DFT results

1. Zn6SeTe5 (#115): Stillinger-Weber (force field) compression modulus 58 GPa
2. Na2SnZrSeS3 (#6): PBEsol ΔEf -1.18 eV/atom
3. KSbTe2 (#15): r2SCAN Te-site bond length averaged over the 2 nearest neighbours 2.968 Å
4. SnHfS4 (#160): LDA ΔEf -0.86 eV/atom
5. LiNa2CuO2 (I4/mmm): LDA calculated minimum direct band gap 1.971 eV
6. Re3SnS6Se2 (P3m1): r2SCAN+D3(BJ) (remark: without LO-TO splitting) top zone-centre optical mode 410 cm^-1
7. PbHg2TeSSe (#4): PBEsol (remark: without LO-TO splitting) top zone-centre optical mode 268 cm^-1
8. K3BrCl2F6 (#12): r2SCAN Hill-averaged shear modulus GH 4.98 GPa, aggregate Young's modulus Y (VRH) 13.51 GPa, highest zone-center phonon frequency of the computed cell 463.1 cm^-1, mixing energy relative to KClF2 and KBrF2 in the C2/m structure 1.305 meV per atom, Poisson's ratio (Voigt–Reuss–Hill average) 0.356, isotropic aggregate VP 3.026 km/s